- Ba8Fe7GaSi4O28 (P1), (010)-oriented surface: r²SCAN+U γ_surf 0.80 J/m²
- BaPbAl4O8 (P21): r²SCAN volume per atom 14.5 Å^3/atom